Simulation summary

1. Nb$_4$AlC$_2$As in P$\bar{6}$m2: HISS+SOC theoretical band gap E$_g$ 0.0 eV
2. BaCaMgTe3 in Cmcm, +1.5% biaxial strain in the (100) plane: HSEsol theoretical band gap E$_g$ 2.3 eV
3. Sn$_2$Si$_3$ in R$\bar{3}$m: r²SCAN+rVV10 (remark: doubtful: the gap is so narrow that the bands may be crossed or inverted) theoretical band gap E$_g$ 0.1 eV
4. Y$_2$VSbO$_8$ in I$\bar{4}$m2, with the lattice vectors of Y$_2$VAsO$_8$: r²SCAN+D3(BJ)-ATM theoretical band gap E$_g$ 4.2 eV